* CuCoBa2N2 (Pmmm): GGA-PBEsol N(E) within ~0.4 eV of E_F 0.578 states/eV per atom, maximum site-projected spin moment 0.772 μ_B
* IrRh2Pt12 (I4/m), at 20 GPa: GGA-PBEsol N(E) within ~0.4 eV of E_F 1.406 states/eV per atom
* Co2Nb (P6_3/mmc), under biaxial strain of -4.5% in the (10-10) plane: AM05 N(E) within ~0.4 eV of E_F 1.375 states/eV per atom, spin polarization ratio near the Fermi energy -7.67 %, maximum site-projected spin moment 0.707 μ_B
* WNbO4 (I41md), on the lattice of WVO4: HSE N(E) within ~0.4 eV of E_F 0.223 states/eV per atom